With r2SCAN+rVV10, we obtain for a neutral Se vacancy (site 1 of 4) in TaNb2MoSe8 (Pmm2) (24-atom cell) a density of states within about 0.4 eV of the Fermi level of 0.415 states/eV per atom. Calculations on La4Au3Li (Pmm2) with GGA-PBEsol yield a density of states within about 0.4 eV of the Fermi level of 1.016 states/eV per atom. With GGA-PBEsol, we obtain for the V_W^0 defect (site 2 of 2) in hP16-tungsten triboride (48 atoms per supercell) a density of states within about 0.4 eV of the Fermi level of 0.156 states/eV per atom. With GGA-PBEsol, we obtain for the V_Ti^0 defect (next to 5 Ge, 2 Nb, 5 Si and 2 Ti) in NbTi3Ge5Si3 (P2, no. 3) (36 atoms per supercell) a density of states within about 0.4 eV of the Fermi level of 0.400 states/eV per atom. Calculations on the C_i^0 defect in Sc3O (P6_322, no. 182) (24 atoms per supercell) with GGA-PBEsol yield a density of states within about 0.4 eV of the Fermi level of 1.096 states/eV per atom. With MGGAC, we obtain for Pt2Ag (P3) a density of states within about 0.4 eV of the Fermi level of 0.717 states/eV per atom. Calculations on the Nb_Ti defect in FeV3Ti2 (R-3m, no. 166) (25% Nb-doped) with GGA-PBEsol yield a density of states within about 0.4 eV of the Fermi level of 0.848 states/eV per atom. With r²SCAN, we obtain for W3MoMn8 (P3m1) a density of states within about 0.4 eV of the Fermi level of 1.212 states/eV per atom. With r²SCAN, we obtain for ordered Sc3Pt2Al0.5Ga0.5 (C2/m, no. 12) a density of states within about 0.4 eV of the Fermi level of 0.549 states/eV per atom and an energy of mixing from Sc3Pt2Al and Sc3Pt2Ga in the Immm structure of 0.920 meV/atom. Calculations on the F_B defect in CrB-type nickel monoboride (1/12 substitution) with r²SCAN yield a density of states within about 0.4 eV of the Fermi level of 0.349 states/eV per atom. Calculations on the Au_Ag defect in AgPtMo5Nb (Pmm2, no. 25) (1/4 substitution) with HSE yield a density of states within about 0.4 eV of the Fermi level of 0.756 states/eV per atom. With HSE, we obtain for AgCu5Zn4 (P4/mmm) (remark: doubtful) a density of states within about 0.4 eV of the Fermi level of 0.198 states/eV per atom. Calculations on the Fe_Al defect in ordered ZrIn0.5Al0.5 (I4/mmm, no. 139) (1/8 substitution) with HSE yield a density of states within about 0.4 eV of the Fermi level of 0.554 states/eV per atom, a spin polarisation near the Fermi level of 0.26 % and a largest spin moment on one atom of 3.208 μB. With GGA-PBEsol, we obtain for the Bi_Au defect in B11 AuTi (1/16 substitution) (remark: doubtful: the average over energy may be far from the value at the Fermi level itself, and can even change the other way) a density of states within about 0.4 eV of the Fermi level of 0.602 states/eV per atom. Calculations on Sc4CSeS2 (Cmmm, no. 65) with HSE yield a density of states within about 0.4 eV of the Fermi level of 0.249 states/eV per atom, a shear modulus (Hill average) of 81.00 GPa, a Young's modulus (Hill average) of 195.8 GPa, a highest zone-centre vibration of the computed cell of 482.5 cm⁻¹, an energy of mixing from Sc4CSe3 and Sc4CS3 in the Cmmm structure of -32.51 meV/atom and a Poisson's ratio (Hill average) of 0.208. With DFT-LDA, we obtain for Bi4P3Se (Pm, no. 6) a density of states within about 0.4 eV of the Fermi level of 0.383 states/eV per atom. Calculations on the C_i^0 defect in Cr3N2 (R-3c, no. 167) (40 atoms per supercell) with GGA-PBEsol (remark: doubtful: the average over energy may be far from the value at the Fermi level itself, and can even change the other way) yield a density of states within about 0.4 eV of the Fermi level of 0.951 states/eV per atom. With r2SCAN+rVV10, we obtain for the Pt_Ni defect in NiNbHfGe2 (C2/m, no. 12) (1/6 substitution) a density of states within about 0.4 eV of the Fermi level of 0.464 states/eV per atom. Calculations on a neutral Ba vacancy in Ba2MnReO6 (I4/mmm) (30-atom cell) with r²SCAN yield a density of states within about 0.4 eV of the Fermi level of 0.290 states/eV per atom, a spin polarisation near the Fermi level of -42.11 %, a net spin moment of the cell of 12.78 μB and a largest spin moment on one atom of 4.327 μB. With optB88-vdW, we obtain for copper aluminate spinel a density of states within about 0.4 eV of the Fermi level of 0.499 states/eV per atom, a spin polarisation near the Fermi level of -63.36 % and a largest spin moment on one atom of 0.615 μB. With r2SCAN+rVV10+SOC, we obtain for Pd6Ca2Sb3 (P-62m, no. 189) a density of states within about 0.4 eV of the Fermi level of 0.354 states/eV per atom. With GGA-PBEsol, we obtain for the Ag_Zr defect in Co7Zr4Ge6 (Im-3m, no. 229) (1/8 substitution) a density of states within about 0.4 eV of the Fermi level of 0.511 states/eV per atom. Calculations on Ca substituting for Sr in SrAuSi (P-3m1) (1 in 18) with vdW-DF3-opt2 yield a density of states within about 0.4 eV of the Fermi level of 0.626 states/eV per atom. With GGA-PBEsol, we obtain for Al substituting for Ge in Sc3CoIn3Ge2 (P31m) (1 in 6) a density of states within about 0.4 eV of the Fermi level of 0.423 states/eV per atom.